Crystal, Functional, Remark, Result
"amorphous aluminum hafnium oxynitride (Hf/(Al+Hf) = 0.5, N/(N+O) = 0.35)", r²SCAN+rVV10, a learned potential made the glass, density 7.094 g/cm³; Young's modulus 169 GPa; mean coordination of the cations 5.14; mean bond length 2.009 Å; formation energy -2.74 eV/atom
a-In0.44Sn0.3Mg0.26O1.52, r²SCAN+rVV10, a learned potential made the glass, density 6.112 g/cm³; Young's modulus 122 GPa; mean coordination of the cations 5.58; mean bond length 2.107 Å; formation energy -2.00 eV/atom
amorphous W75Ti15Hf10, r²SCAN, a learned potential made the glass, density 15.90 g/cm³; mean coordination 12.8; mean bond length 2.919 Å; formation energy 0.287 eV/atom
a-B0.59Al0.21Si0.2O1.6, r²SCAN+rVV10, a learned potential made the glass, density 2.081 g/cm³; Young's modulus 39.8 GPa; mean coordination of the cations 3.46; mean bond length 1.523 Å; formation energy -2.73 eV/atom
amorphous Ti55Zr45 oxide, r²SCAN+rVV10, a learned potential made the glass, density 4.681 g/cm³; Young's modulus 133 GPa; mean coordination of the cations 6.10; mean bond length 2.038 Å; formation energy -3.46 eV/atom
a-Al0.63La0.37O1.5, r²SCAN+rVV10, a learned potential made the glass, density 4.615 g/cm³; Young's modulus 104 GPa; mean coordination of the cations 5.38; mean bond length 2.152 Å; formation energy -3.46 eV/atom
a-Si0.56Ba0.31Al0.13O1.62, r²SCAN+rVV10, a learned potential made the glass, density 3.556 g/cm³; Young's modulus 52.5 GPa; mean coordination of the cations 5.03; mean bond length 2.169 Å; formation energy -3.15 eV/atom
amorphous Al68Y32 oxide, r²SCAN+rVV10, a learned potential made the glass, density 3.904 g/cm³; Young's modulus 127 GPa; mean coordination of the cations 5.12; mean bond length 2.008 Å; formation energy -3.44 eV/atom
a-Ti0.51Nb0.49O2.24, r²SCAN+rVV10, a learned potential made the glass, density 4.210 g/cm³; Young's modulus 91.7 GPa; mean coordination of the cations 5.59; mean bond length 1.949 Å; formation energy -3.05 eV/atom
amorphous As23Ge18Se59, r²SCAN+rVV10, a learned potential made the glass, density 4.286 g/cm³; Young's modulus 15.4 GPa; mean coordination 2.59; mean bond length 2.409 Å; formation energy -0.123 eV/atom
a-In0.6Ga0.24Al0.08Zn0.08O1.46, r²SCAN+rVV10, a learned potential made the glass, density 6.233 g/cm³; Young's modulus 116 GPa; mean coordination of the cations 5.21; mean bond length 2.071 Å; formation energy -1.94 eV/atom
a-S0.51Sb0.31Se0.1As0.08, r²SCAN+rVV10, a learned potential made the glass, density 4.105 g/cm³; Young's modulus 19.1 GPa; mean bond length 2.481 Å; formation energy -0.163 eV/atom
amorphous Si65B18Al17 oxide, r²SCAN+rVV10, a learned potential made the glass, density 2.218 g/cm³; Young's modulus 58.2 GPa; mean coordination of the cations 3.83; mean bond length 1.605 Å; formation energy -2.91 eV/atom
a-Al0.79Hf0.21O1.6, r²SCAN+rVV10, a learned potential made the glass, density 4.799 g/cm³; Young's modulus 153 GPa; mean coordination of the cations 4.95; mean bond length 1.887 Å; formation energy -3.34 eV/atom
a-Hf0.89Ta0.11O2.06, r²SCAN+rVV10, a learned potential made the glass, density 9.351 g/cm³; Young's modulus 143 GPa; mean coordination of the cations 6.41; mean bond length 2.097 Å; formation energy -3.64 eV/atom
a-Hf0.66Zr0.22Al0.12O1.94, r²SCAN+rVV10, a learned potential made the glass, density 8.130 g/cm³; Young's modulus 155 GPa; mean coordination of the cations 6.33; mean bond length 2.093 Å; formation energy -3.66 eV/atom
a-Hf0.63Zr0.23Ti0.09Al0.05O1.98, r²SCAN+rVV10, a learned potential made the glass, density 7.745 g/cm³; Young's modulus 141 GPa; mean coordination of the cations 6.23; mean bond length 2.084 Å; formation energy -3.65 eV/atom
"amorphous silicon magnesium oxynitride (Mg/(Si+Mg) = 0.39, N/(N+O) = 0.33)", a learned potential, -, density 2.748 g/cm³; number density 82.43 atoms/nm³; mean coordination of the cations 4.294
"amorphous silicon aluminum oxynitride (Al/(Si+Al) = 0.17, N/(N+O) = 0.53)", r²SCAN+rVV10, a learned potential made the glass, density 2.855 g/cm³; Young's modulus 181 GPa; mean coordination of the cations 4.04; mean bond length 1.724 Å; formation energy -1.91 eV/atom
a-Ge0.37S0.25Se0.22As0.16, r²SCAN+rVV10, a learned potential made the glass, density 4.114 g/cm³; Young's modulus 28.5 GPa; mean coordination 2.90; mean bond length 2.383 Å; formation energy -0.132 eV/atom
"amorphous silicon yttrium oxynitride (Y/(Si+Y) = 0.21, N/(N+O) = 0.62)", r²SCAN+rVV10, a learned potential made the glass, density 3.481 g/cm³; Young's modulus 163 GPa; mean coordination of the cations 4.44; mean bond length 1.901 Å; formation energy -1.93 eV/atom
"amorphous silicon calcium oxynitride (Ca/(Si+Ca) = 0.05, N/(N+O) = 0.73)", r²SCAN+rVV10, a learned potential made the glass, density 2.906 g/cm³; Young's modulus 195 GPa; mean coordination of the cations 4.15; mean bond length 1.785 Å; formation energy -1.53 eV/atom
a-SnGaInOx (Sn:Ga:In = 53:25:22), r²SCAN+rVV10, a learned potential made the glass, density 6.358 g/cm³; Young's modulus 122 GPa; mean coordination of the cations 5.58; mean bond length 2.053 Å; formation energy -1.81 eV/atom
a-La0.49Zr0.24Sr0.21Hf0.06O1.54, r²SCAN+rVV10, a learned potential made the glass, density 5.751 g/cm³; Young's modulus 83.2 GPa; mean coordination of the cations 6.20; mean bond length 2.375 Å; formation energy -3.59 eV/atom
a-La0.51Si0.49O1.75, a learned potential, -, density 4.608 g/cm³; number density 67.69 atoms/nm³; mean coordination of the cations 5.71
amorphous As23Te41Se36, r²SCAN+rVV10, a learned potential made the glass, density 5.037 g/cm³; Young's modulus 17.0 GPa; mean coordination 2.32; mean bond length 2.585 Å; formation energy 0.0497 eV/atom
a-La0.3Y0.28Zr0.23Sr0.19O1.52, r²SCAN+rVV10, a learned potential made the glass, density 5.422 g/cm³; Young's modulus 86.2 GPa; mean coordination of the cations 6.21; mean bond length 2.351 Å; formation energy -3.62 eV/atom
a-SnInOx (Sn:In = 56:44), r²SCAN+rVV10, a learned potential made the glass, density 6.724 g/cm³; Young's modulus 127 GPa; mean coordination of the cations 5.85; mean bond length 2.112 Å; formation energy -1.77 eV/atom
Co0.7B0.22C0.08 metallic glass, r²SCAN, a learned potential made the glass, density 8.054 g/cm³; mean coordination 11.4; mean bond length 2.347 Å; formation energy 0.100 eV/atom
a-Bi0.58Ga0.19Al0.18Ti0.05O1.53, r²SCAN+rVV10, a learned potential made the glass, density 6.941 g/cm³; Young's modulus 54.6 GPa; mean coordination of the cations 4.75; mean bond length 2.108 Å; formation energy -1.88 eV/atom
a-Hf0.67Y0.33O1.83, r²SCAN+rVV10, a learned potential made the glass, density 8.119 g/cm³; Young's modulus 144 GPa; mean coordination of the cations 6.46; mean bond length 2.177 Å; formation energy -3.79 eV/atom
amorphous As18Ge14Sb6Se62, a learned potential, -, density 4.258 g/cm³; number density 32.08 atoms/nm³; mean coordination 2.545